Q: What does rev-vdW-DF2 give for substitutional I at the Si site 2.1 Å below the Ru/Si-terminated CsCl-type RuSi(110) surface?
A: The z(I) − z(top atoms of clean surface) is -1.62 Å, the off-site relaxation distance of iodine is 0.51 Å, the I–Ru NN distance is 2.51 Å, the I–Si NN distance is 2.93 Å, the net Bader charge of I is 0.25 e and the greatest distance moved by a host atom is 0.96 Å.